Simulation summary

PBE0-D3(BJ) gives gaseous [ZnCl(OH)]2 a Zn-L bond length (L bound through Cl) of 2.095 Å, a Zn-L bond length (L bound through O) of 1.920 Å, an IAO charge on the central Zn of 1.44 e, a Bader charge of the central Zn atom of 1.25 e and a d(M···M), M = central atom of 2.929 Å. ωB97X-D3(BJ) predicts that the gas-phase TS for protolytic formation of Zn(HCOO)Cl from ZnCl₂ and HCOOH with release of HCl (S = 0 pathway) has a Zn···Cl separation in the bond undergoing cleavage of 2.53 Å, a MBO of the breaking Zn–Cl bond of 0.36, a H···O separation in the bond undergoing cleavage of 1.76 Å, a MBO of the breaking H–O bond of 0.07, a distance between the Zn and O atoms of the bond being made of 1.92 Å and a Mayer bond order of the developing zinc–oxygen bond of 0.78. ωB97X-D3(BJ) gives gaseous ZnCl(OMe) (name: chloro(methoxo)zinc) a Zn–Cl interatomic distance of 2.085 Å, a Zn–O interatomic distance of 1.764 Å and a ∠Cl–Zn–O of 176 deg. ωB97X-D3(BJ) predicts that gaseous ZnCl2(SMe2) (name: dichloro(dimethyl sulfide)zinc) has a center-to-ligand Zn-Cl separation of 2.145 Å, a Zn–S interatomic distance of 2.417 Å, a Cl–Zn–Cl interatomic angle of 146 deg, a Cl-Zn-S bond angle (min.) of 106 deg and a largest ∠Cl–Zn–S of 107 deg. ωB97X-D3(BJ) gives the saddle point for the gas-phase SnCl₄ + Zn(C₂H₅)₂ → Sn(C₂H₅)Cl₃ + Zn(C₂H₅)Cl ligand-exchange reaction (S = 0 pathway) a distance between the Zn and Cl atoms of the bond being made of 2.83 Å and a Mayer bond order of the developing zinc–chlorine bond of 0.14. ωB97X-D3(BJ) predicts that gaseous ZnCl(StBu)⁻ (doublet, anion of: (tert-butanethiolato)chlorozinc) has a Zn–Cl interatomic distance of 2.298 Å, a Zn–S interatomic distance of 2.298 Å and a ∠Cl–Zn–S of 120 deg. PBE0-D3(BJ) gives gaseous ZnCl2(thf) (thf: tetrahydrofuran) a Zn-L bond length (L bound through Cl) of 2.118 Å, a Zn-L bond length (L bound through O) of 2.078 Å, an IAO charge on the central Zn of 1.38 e and a Bader charge of the central Zn atom of 1.17 e. ωB97X-D3(BJ) gives an intermediate in the gas-phase exchange of ligands between ZnCl₂ and Al(CH₃)₃ to give Zn(CH₃)Cl and Al(CH₃)₂Cl (total spin 0, having both the existing and the new bonds) a length of the Zn–Cl bond that is cleaved in the reaction of 2.30 Å, a Mayer bond order of the Zn–Cl bond broken in the reaction of 0.63, a length of the Al–C bond that is cleaved in the reaction of 2.20 Å, a Mayer bond order of the Al–C bond broken in the reaction of 0.47, a separation of the zinc and carbon atoms between which the reaction forms a bond of 2.07 Å and a Zn–C Mayer BO (bond made in the reaction) of 0.71. ωB97X-D3(BJ) predicts that gaseous ZnCl(OPh)⁺ (doublet, cation of: chloro(phenoxo)zinc) has a Zn–Cl interatomic distance of 2.050 Å, a Zn–O interatomic distance of 1.843 Å and a ∠Cl–Zn–O of 180 deg. ωB97X-D3(BJ) gives the formation of Zn(SiClF₂)Cl from ZnCl₂ and SiF₂ via gas-phase insertion a r_Zn–Cl (broken bond, product geometry) of 3.63 Å, a MBO of the broken Zn–Cl bond in the product of 0.04, a Zn-Si distance in the product (new bond) of 2.33 Å, a Mayer bond order of the product's new zinc–silicon bond of 0.91, a Si-Cl distance in the product (new bond) of 2.04 Å and a Mayer bond order of the product's new silicon–chlorine bond of 1.20. PBE0-D3(BJ) gives gaseous ZnClBr a Zn-L bond length (L bound through Cl) of 2.071 Å, a Zn-L bond length (L bound through Br) of 2.198 Å, an IAO charge on the central Zn of 1.30 e and a Bader charge of the central Zn atom of 1.04 e. ωB97X-D3(BJ) gives the product complex for the gas-phase ligand-exchange reaction NbCl₅ + Zn(C₂H₅)₂ → Nb(C₂H₅)Cl₄ + Zn(C₂H₅)Cl (2S+1 = 1) a separation of the zinc and chlorine atoms between which the reaction forms a bond of 2.35 Å and a Zn–Cl Mayer BO (bond made in the reaction) of 0.46. ωB97X-D3(BJ) gives gaseous ZnCl2(PH3) (name: dichloro(phosphine)zinc) a center-to-ligand Zn-Cl separation of 2.143 Å, a Zn–P interatomic distance of 2.497 Å, a Cl–Zn–Cl interatomic angle of 148 deg, a Cl-Zn-P bond angle (min.) of 102 deg and a largest ∠Cl–Zn–P of 109 deg. ωB97X-D3(BJ) predicts that gaseous ZnCl(OtBu)⁻ (doublet, anion of: (tert-butoxo)chlorozinc) has a Zn–Cl interatomic distance of 2.314 Å, a Zn–O interatomic distance of 1.896 Å and a ∠Cl–Zn–O of 119 deg. ωB97X-D3(BJ) predicts that the reaction of ZnCl₂ with HCOOH to form Zn(HCOO)Cl and HCl in the gas phase has a length of the reacting Zn–Cl bond in the first reactant of 2.08 Å, a Zn–Cl Mayer bond order in the first reactant (reacting bond) of 1.10, a Hirshfeld charge of Zn in the first reactant of 0.56 e, a H–O bond length (reacting bond, second reactant) of 0.97 Å and a Mayer bond order of the reacting H-O bond in the second reactant of 0.95. ωB97X-D3(BJ) predicts that the transition state of the gas-phase ligand exchange CrO2Cl2 + Zn(C2H5)2 → CrO2(C2H5)Cl + Zn(C2H5)Cl (singlet path) has a distance between the Zn and Cl atoms of the bond being made of 2.71 Å and a Mayer bond order of the developing zinc–chlorine bond of 0.16. ωB97X-D3(BJ) predicts that the gas-phase abstraction TS connecting the reactants ZnCl₂ + CH₃ to the products ZnCl + CH₃Cl (along the doublet reaction coordinate) has a Zn···Cl separation in the bond undergoing cleavage of 2.35 Å, a MBO of the breaking Zn–Cl bond of 0.68, a distance between the C and Cl atoms of the bond being made of 2.02 Å and a Mayer bond order of the developing carbon–chlorine bond of 0.57. PBE0-D3(BJ) predicts that gaseous [ZnCl(OtBu)]2 has a Zn-L bond length (L bound through Cl) of 2.105 Å, a shortest Zn-O bond length (center to ligand) of 1.911 Å, a maximum Zn-O distance between the central atom and its ligands of 1.925 Å, an IAO charge on the central Zn of 1.43 e, a Bader charge of the central Zn atom of 1.24 e and a d(M···M), M = central atom of 2.878 Å. ωB97X-D3(BJ) predicts that gaseous ZnCl2(AsH3) (name: (arsine)dichlorozinc) has a center-to-ligand Zn-Cl separation of 2.133 Å, a Zn–As interatomic distance of 2.576 Å, an As-Zn-Cl bond angle (min.) of 102 deg, a largest ∠As–Zn–Cl of 108 deg and a Cl–Zn–Cl interatomic angle of 150 deg. PBE0-D3(BJ) predicts that gaseous ZnCl(OiPr) has a Zn-L bond length (L bound through Cl) of 2.068 Å, a Zn-L bond length (L bound through O) of 1.759 Å, an IAO charge on the central Zn of 1.37 e and a Bader charge of the central Zn atom of 1.16 e. ωB97X-D3(BJ) predicts that the product complex for the gas-phase ligand-exchange reaction TiCl₄ + Zn(C₂H₅)₂ → Ti(C₂H₅)Cl₃ + Zn(C₂H₅)Cl (2S+1 = 1) has a separation of the zinc and chlorine atoms between which the reaction forms a bond of 2.30 Å and a Zn–Cl Mayer BO (bond made in the reaction) of 0.54. ωB97X-D3(BJ) gives gaseous ZnCl2(NMe3) (name: dichloro(trimethylamine)zinc) a center-to-ligand Zn-Cl separation of 2.146 Å, a Zn–N interatomic distance of 2.102 Å, a Cl–Zn–Cl interatomic angle of 143 deg, a Cl-Zn-N bond angle (min.) of 106 deg and a largest ∠Cl–Zn–N of 110 deg. ωB97X-D3(BJ) predicts that the gas-phase RhCl(PF₃)₂···Zn(C₂H₅)₂ adduct formed prior to ligand exchange to Rh(C₂H₅)(PF₃)₂ and Zn(C₂H₅)Cl (2S+1 = 1) has a separation of the zinc and chlorine atoms between which the reaction forms a bond of 2.61 Å and a Zn–Cl Mayer BO (bond made in the reaction) of 0.24.